At the SevenNet-0 (machine-learned potential) level, MgCdZnO3 (space group No. 156) shows a shear modulus (Hill average) of 51.75 GPa, a Young's modulus (Hill average) of 139.9 GPa, an elastic constant C11 of 237.6 GPa, an elastic constant C12 of 126.9 GPa, an elastic constant C13 of 107.7 GPa and an elastic constant C33 of 259.2 GPa.
At the MACE-MPA-0 (machine-learned potential) level, HfNbC2 (space group No. 187) shows a shear modulus (Hill average) of 41.49 GPa, a Young's modulus (Hill average) of 117.4 GPa, an elastic constant C11 of 335.7 GPa, an elastic constant C12 of 195.4 GPa, an elastic constant C13 of 140.1 GPa and an elastic constant C33 of 447.1 GPa.
At the optB86b-vdW level, antiperovskite Sr3SnO shows a shear modulus (Hill average) of 39.31 GPa, a Young's modulus (Hill average) of 92.94 GPa, an elastic constant C11 of 98.45 GPa, an elastic constant C12 of 23.87 GPa and an elastic constant C44 of 40.72 GPa.
According to PET-OMat-S (machine-learned potential), Ti2TaVSi4 (space group No. 25) has a shear modulus (Hill average) of 40.02 GPa, a Young's modulus (Hill average) of 108.9 GPa, a Poisson's ratio (Hill average) of 0.360, a longitudinal speed of sound in a polycrystal of 5.439 km/s, a transverse speed of sound in a polycrystal of 2.543 km/s and an elastic Debye temperature of 347.5 K.
According to PET-MAD-S 1.6 (machine-learned potential), NbSiC2 (space group No. 6) has a shear modulus (Hill average) of 94.50 GPa, a Young's modulus (Hill average) of 244.8 GPa, a Poisson's ratio (Hill average) of 0.295, a longitudinal speed of sound in a polycrystal of 8.143 km/s, a transverse speed of sound in a polycrystal of 4.388 km/s and an elastic Debye temperature of 632.4 K.
According to PET-MAD-S 1.6 (machine-learned potential), CdZn6Se3Te4 (space group No. 160) has a shear modulus (Hill average) of 23.91 GPa, a Young's modulus (Hill average) of 61.85 GPa, an elastic constant C11 of 85.42 GPa, an elastic constant C12 of 32.32 GPa, an elastic constant C13 of 28.67 GPa and an elastic constant C33 of 98.70 GPa.
At the MACE-MPA-0 (machine-learned potential) level, geversite (PtSb2) shows a shear modulus (Hill average) of 47.12 GPa, a Young's modulus (Hill average) of 120.9 GPa, an elastic constant C11 of 172.6 GPa, an elastic constant C12 of 52.96 GPa, an elastic constant C44 of 40.14 GPa and a Poisson's ratio (Hill average) of 0.283. In the lab, it shows a C11 of 260 GPa (pyrite, single crystal, 298 K, ultrasonic pulse-echo), a C12 of 68 GPa (pyrite, single crystal, 298 K, ultrasonic pulse-echo) and a C44 of 59 GPa (pyrite, single crystal, 298 K, ultrasonic pulse-echo).
According to DFT (LDA), ScIn2AlO6 (space group P-6m2) has a shear modulus (Hill average) of 75.71 GPa, a Young's modulus (Hill average) of 200.6 GPa, an elastic constant C11 of 291.8 GPa, an elastic constant C12 of 170.4 GPa and an elastic constant C13 of 124.9 GPa.